At the r2SCAN+rVV10 level, Hf$_{0.5}$Zr$_{0.5}$O$_2$ (orthorhombic, Pca21, polar) with 1.56% of the anions replaced by Se (unstressed, a single quasi-random Hf$_{16}$Zr$_{16}$O$_{63}$Se supercell, uniform P reversal in which polar and spacer layers trade places) shows a mean anion–cation relative displacement of 0.545 Å and an effective charge of an anion over its travel of -1.96 e.
At the r2SCAN+rVV10 level, wurtzite-type GaN with magnesium substituted on 8.33% and titanium on 8.33% of the cation sites ((0001) film, -2% biaxial strain, Ga$_{40}$Mg$_4$Ti$_4$N$_{48}$ SQS cell, homogeneous polarization switching via the h-BN-like structure) shows a mean anion–cation relative displacement of 1.330 Å and an effective charge of an anion over its travel of -2.93 e.
At the r2SCAN+rVV10 level, wurtzite ZnO with Be on 25% of the cation sites ((0001) film at -1% biaxial strain, one quasi-random Zn36Be12O48 cell, uniform polarization reversal through the layered hexagonal structure) shows a mean anion–cation relative displacement of 1.246 Å and an effective charge of an anion over its travel of -1.97 e.
At the r2SCAN+rVV10 level, Ti-substituted Pca2₁ HfO$_2$, 6.25% of cation sites (-2% biaxially strained (111) film, disorder represented by a single Hf$_{30}$Ti$_2$O$_{64}$ SQS, concerted polarization flip along the tetragonal pathway) shows a mean anion–cation relative displacement of 0.597 Å and an effective charge of an anion over its travel of -1.96 e.
At the r2SCAN+rVV10 level, Ce-substituted Pca2₁ HfO$_2$, 12.5% of cation sites (+2% biaxially strained (001) film, disorder represented by a single Hf$_{28}$Ce$_4$O$_{64}$ SQS, concerted polarization flip along the tetragonal pathway) (remark: the tetragonal structure is distorted) shows a mean anion–cation relative displacement of 0.500 Å and an effective charge of an anion over its travel of -1.84 e.
According to r2SCAN+rVV10, polar orthorhombic (Pca21) Hf$_{0.5}$Zr$_{0.5}$O$_2$ with Er on 6.25% of the cation sites and compensating vacancies on 1.56% of the O sites (-2% biaxially strained (001) film, disorder represented by a single Hf$_{15}$Zr$_{15}$Er$_2$O$_{63}$ SQS, concerted polarization flip along the tetragonal pathway) has a mean anion–cation relative displacement of 0.559 Å and an effective charge of an anion over its travel of -2.03 e.
At the r2SCAN+rVV10 level, wurtzite-type GaN with magnesium substituted on 25% and tin on 25% of the cation sites (unstressed, one Ga$_{24}$Mg$_{12}$Sn$_{12}$N$_{48}$ SQS, uniform polarity inversion across the flat-layer hexagonal state) shows a mean anion–cation relative displacement of 1.278 Å and an effective charge of an anion over its travel of -2.98 e.
According to r2SCAN+rVV10, Ti-substituted Pca2₁ ZrO$_2$, 12.5% of cation sites (-2% biaxially strained (001) film, disorder represented by a single Zr$_{28}$Ti$_4$O$_{64}$ SQS, concerted polarization flip along the tetragonal pathway) has a mean anion–cation relative displacement of 0.615 Å and an effective charge of an anion over its travel of -2.05 e.